Formula  System  Theory  Result
Zr–Pb pair (neutral atoms, isolated)  lowest electronic state found, spin-unrestricted  scalar-relativistic r2SCAN  S² expectation value at an internuclear distance of 2.4 Å 6.09; S² expectation value at an internuclear distance of 2.6 Å 6.07
Li–Cu pair (neutral atoms, isolated)  lowest electronic state found, spin-unrestricted  scalar-relativistic r2SCAN  S² expectation value at an internuclear distance of 0.07 Å 2.00; S² expectation value at an internuclear distance of 0.1 Å 2.00; S² expectation value at an internuclear distance of 0.125 Å 2.00; S² expectation value at an internuclear distance of 0.15 Å 2.00; S² expectation value at an internuclear distance of 0.2 Å 2.00; S² expectation value at an internuclear distance of 0.25 Å 2.00
Kr–Sb pair (neutral atoms, isolated)  lowest electronic state found, spin-unrestricted  scalar-relativistic r2SCAN  S² expectation value at an internuclear distance of 2.2 Å 0.76; S² expectation value at an internuclear distance of 2.4 Å 0.76; S² expectation value at an internuclear distance of 2.6 Å 3.75; S² expectation value at an internuclear distance of 2.8 Å 3.75; S² expectation value at an internuclear distance of 3 Å 3.75; S² expectation value at an internuclear distance of 3.25 Å 3.75
F–S pair (neutral atoms, isolated)  lowest electronic state found, spin-unrestricted  scalar-relativistic r2SCAN  S² expectation value at an internuclear distance of 0.8 Å 0.76; S² expectation value at an internuclear distance of 0.9 Å 0.76; S² expectation value at an internuclear distance of 1 Å 0.76; S² expectation value at an internuclear distance of 1.1 Å 0.76; S² expectation value at an internuclear distance of 1.2 Å 0.76; S² expectation value at an internuclear distance of 1.3 Å 0.76
Li–Cl pair (neutral atoms, isolated)  lowest electronic state found, spin-unrestricted  scalar-relativistic r2SCAN  S² expectation value at an internuclear distance of 0.25 Å 0.00; S² expectation value at an internuclear distance of 0.3 Å 0.00; S² expectation value at an internuclear distance of 0.35 Å 0.00; S² expectation value at an internuclear distance of 0.4 Å 0.00; S² expectation value at an internuclear distance of 0.45 Å 0.00; S² expectation value at an internuclear distance of 0.5 Å 0.00
Cr–As pair (neutral atoms, isolated)  lowest electronic state found, spin-unrestricted  scalar-relativistic r2SCAN  S² expectation value at an internuclear distance of 1.2 Å 8.78; S² expectation value at an internuclear distance of 1.3 Å 8.78; S² expectation value at an internuclear distance of 1.4 Å 3.81; S² expectation value at an internuclear distance of 1.5 Å 3.84; S² expectation value at an internuclear distance of 1.6 Å 3.91; S² expectation value at an internuclear distance of 1.8 Å 4.22
Ag–Sb pair (neutral atoms, isolated)  lowest electronic state found, spin-unrestricted  scalar-relativistic r2SCAN  S² expectation value at an internuclear distance of 2.4 Å 2.01
an isolated pair of neutral V and Cs atoms  lowest electronic state found, spin-unrestricted  scalar-relativistic r2SCAN  S² expectation value at an internuclear distance of 0.7 Å 0.00; S² expectation value at an internuclear distance of 0.8 Å 0.00; S² expectation value at an internuclear distance of 0.9 Å 0.00; S² expectation value at an internuclear distance of 1 Å 2.02; S² expectation value at an internuclear distance of 1.1 Å 2.01; S² expectation value at an internuclear distance of 1.2 Å 6.01
an isolated pair of neutral F and Mg atoms  lowest electronic state found, spin-unrestricted  scalar-relativistic r2SCAN  S² expectation value at an internuclear distance of 0.9 Å 0.76; S² expectation value at an internuclear distance of 1 Å 0.75; S² expectation value at an internuclear distance of 1.1 Å 0.75; S² expectation value at an internuclear distance of 1.2 Å 0.75; S² expectation value at an internuclear distance of 1.3 Å 0.75; S² expectation value at an internuclear distance of 1.4 Å 0.75
pair of neutral Ar atoms in vacuum  lowest electronic state found, spin-unrestricted  scalar-relativistic r2SCAN  S² expectation value at an internuclear distance of 0.15 Å 2.02; S² expectation value at an internuclear distance of 0.2 Å 6.00; S² expectation value at an internuclear distance of 0.25 Å 6.00; S² expectation value at an internuclear distance of 0.3 Å 2.00; S² expectation value at an internuclear distance of 0.35 Å 2.00; S² expectation value at an internuclear distance of 0.4 Å 2.00
Mg–Rh pair (neutral atoms, isolated)  lowest electronic state found, spin-unrestricted  scalar-relativistic r2SCAN  S² expectation value at an internuclear distance of 1.1 Å 0.75; S² expectation value at an internuclear distance of 1.2 Å 0.76; S² expectation value at an internuclear distance of 1.3 Å 0.78; S² expectation value at an internuclear distance of 1.4 Å 0.78; S² expectation value at an internuclear distance of 1.5 Å 0.77; S² expectation value at an internuclear distance of 1.6 Å 0.76
Si–Y pair (neutral atoms, isolated)  lowest electronic state found, spin-unrestricted  scalar-relativistic r2SCAN  S² expectation value at an internuclear distance of 0.5 Å 3.76; S² expectation value at an internuclear distance of 0.6 Å 0.76; S² expectation value at an internuclear distance of 0.7 Å 0.76; S² expectation value at an internuclear distance of 0.8 Å 3.77; S² expectation value at an internuclear distance of 0.9 Å 3.78; S² expectation value at an internuclear distance of 1 Å 0.76
an isolated pair of neutral Sc and Kr atoms  lowest electronic state found, spin-unrestricted  scalar-relativistic r2SCAN  S² expectation value at an internuclear distance of 0.6 Å 0.75; S² expectation value at an internuclear distance of 0.7 Å 0.75; S² expectation value at an internuclear distance of 0.8 Å 0.76; S² expectation value at an internuclear distance of 0.9 Å 0.75; S² expectation value at an internuclear distance of 1 Å 8.76; S² expectation value at an internuclear distance of 1.1 Å 8.76
B–Xe pair (neutral atoms, isolated)  lowest electronic state found, spin-unrestricted  scalar-relativistic r2SCAN  S² expectation value at an internuclear distance of 2.8 Å 0.76; S² expectation value at an internuclear distance of 3 Å 0.76
an isolated pair of neutral K and In atoms  lowest electronic state found, spin-unrestricted  scalar-relativistic r2SCAN  S² expectation value at an internuclear distance of 1.2 Å 2.01; S² expectation value at an internuclear distance of 1.3 Å 2.01; S² expectation value at an internuclear distance of 1.4 Å 2.01; S² expectation value at an internuclear distance of 1.5 Å 2.01; S² expectation value at an internuclear distance of 1.6 Å 2.01; S² expectation value at an internuclear distance of 1.8 Å 2.01
an isolated pair of neutral Ni and Zr atoms  lowest electronic state found, spin-unrestricted  scalar-relativistic r2SCAN  S² expectation value at an internuclear distance of 0.6 Å 6.01; S² expectation value at an internuclear distance of 0.7 Å 2.05; S² expectation value at an internuclear distance of 0.8 Å 2.06; S² expectation value at an internuclear distance of 0.9 Å 2.11; S² expectation value at an internuclear distance of 1 Å 2.20; S² expectation value at an internuclear distance of 1.1 Å 2.29